Computed values

According to transition-state theory on rev-vdW-DF2//r²SCAN+rVV10, the reaction O-H* + HfCl4 → O-HfCl3* + HCl at a full inhibitor layer of butylphosphonic acid (bound by BuPO3H2 + OH* → PC4H10O3* + H2O; 3.4 per nm²), less one molecule per cell, on amorphous MoO3 with 4.1 OH/nm² (model of the native oxide on Mo) (1.46 nm² cell, gas at 10 Pa) (remark: not checked against measurements; a structure isn't fully relaxed; from a constrained structure, not a true saddle; one patch of a glass that a learned potential made; the reference layer relaxed to a lower form; with estimated vibrations) has a log10 of the net rate per site in s⁻¹, ignoring competing reactions (150 °C) of 4.2, a log10 of the net rate per site in s⁻¹, ignoring competing reactions (250 °C) of 4.0 and a log10 of the net rate per site in s⁻¹, ignoring competing reactions (350 °C) of 3.7.
According to r²SCAN, polar orthorhombic (Pca21) ZrO2 with Ce on 6.25% of the cation sites ((001) film at +2% biaxial strain, one quasi-random Zr30Ce2O64 cell, single domain, axis 1 the long one and 3 along the polarization as counted from fluorite) (remark: not checked against measurements) has an elastic constant C44 of 77 GPa, an elastic constant C55 of 54 GPa and an elastic constant C66 of 87 GPa.